{"compound": "methyl-functionalized amorphous SiO2 (model of SiOCH) with 2.8 Si-CH3/nm² and 1.4 OH/nm²", "system": "reaction O-H* + HfCpCl3 → O-Hf(C5H5)Cl2* + HCl (HfCpCl3 = trichloro(cyclopentadienyl)hafnium), 1.45 nm² cell, gas at 10 Pa", "method": "transition-state theory on rev-vdW-DF2//r²SCAN+rVV10", "remark": "this method missed its lab check on sticking probabilities; one patch of a glass that a learned potential made; the slab may have a lower form", "Arrhenius activation energy of the reaction from the adsorbed state at 250 °C [eV]": 0.25, "log k (base 10, k in s⁻¹) for the surface reaction from the adsorbed state at 250 °C": 10.4, "log10 of the reverse rate constant in s⁻¹ at 250 °C": 9.1, "log10 of the reactive sticking probability at 250 °C": -3.3}